Calculations on Ru(PF3)5* dissociation into Ru(PF3)4* and PF3* on O-precovered Ru(0001) (7.5 O/nm²) (in-plane cell area 1.59 nm²) with harmonic transition-state theory on r²SCAN+rVV10//rev-vdW-DF2 (remark: the same calculation in rev-vdW-DF2 missed its lab check on clean surfaces' barriers; an adsorbed state may be short-lived) yield a log10 of the backward rate constant in s⁻¹ (300 °C, per site at unit coverages) of -9.9.

Calculations on a substitutional chlorine impurity (Cl_O) in low-density (4.75 g cm⁻³) amorphous InGaZnO4 (EF = EC, with ½Cl2 and ½O2 as reference states) with HISS (remark: a learned potential made the glass; not checked against measurements; some of its traps are shallow in r2SCAN, and may ionise in a larger cell) yield a standard deviation over sites of the formation energy (charge -1) of 0.53 eV.

Calculations on N,N'-diisopropylacetamidine adsorbed on α-cristobalite SiO2(101) with 4.9 single silanols per nm² (coverage 0.61 per nm², intact) with RPBE-D3//r²SCAN+rVV10 (remark: the same calculation in r2SCAN+rVV10 missed its lab check) yield an adsorption energy (negative if bound) of -1.13 eV.

With transition-state theory on RPBE with r²SCAN+rVV10's prefactor, we obtain for a single Mo adatom at a close-packed step, with Al in every second site of its edge, of Mo(110) (remark: the same calculation in r2SCAN+rVV10 missed its lab check on barriers; the adatom is metastable, as it's lower once it enters or rearranges the surface; the added element's arrangement is assumed; the prefactor is assumed, and may be tenfold off) a rate per path of descending the step by exchange (25 °C) of 17 s⁻¹, a rate per path of descending the step by exchange (100 °C) of 2800 s⁻¹, a rate per path of descending the step by exchange (250 °C) of 960000 s⁻¹ and a rate per path of descending the step by exchange (400 °C) of 2.4e+07 s⁻¹.

With rev-vdW-DF2, we obtain for an ordered monolayer of the alcohol C10H5F17O (R-OH → RO* + H*, R = 1H,1H,2H,2H-perfluorodecyl, H* on a surface anion) on HfO2(-111) (monoclinic, clean surface) (packing density 2.29 molecules/nm², 1 per supercell) (remark: this kind of calculation missed its lab check) a monolayer thickness (from the uncoated surface's top atom to the molecules', not counting H) of 9.3 Å.

With rev-vdW-DF2//r²SCAN+rVV10, we obtain for the etch step F2(g) → F (on a further Si) + F (on its neighbour Si), with the surface's Si-Si and Si-Si parted (the first reaction of F2 near the Si-Si back bond of (*Si)2(*SiH)SiH) on Si(100)-(2×1):H with one H on each dimer atom (surface area of 1.18 nm² per cell) (remark: not checked against measurements) a reaction energy (from the separated reactants to the product) of -5.81 eV.